Computed values

compound; symmetry; system; method; remark; result
InGa2Al3As2P4; P1; -; optB88-vdW; doubtful: it includes the strain energy of another functional's geometry; excess enthalpy over a mechanical mixture of Cm InGa2Al3P6 and Cm InGa2Al3As6 5.499 meV per atom
rhombohedral Pb2SSe; R-3m; (11-20) surface, 6.4 Å thin film; GGA-PBEsol; -; γ_surf 0.61 J/m^2
tetragonal Mg4P2Se; P4/mmm; neutral phosphorus-on-selenium antisite, 28-atom supercell; PBE+D3(BJ); -; electronic DOS in a window of about ±0.4 eV centered on the Fermi energy 0.458 states/eV per atom
hexagonal SnMoS4; P-6m2; neutral sulfur vacancy (next to 3 Mo), in-plane strain: +2.4% biaxial, plane: (0001), cell size: 24 atoms, μi = μi(pure element); LDA; doubtful; formation energy 3.48 eV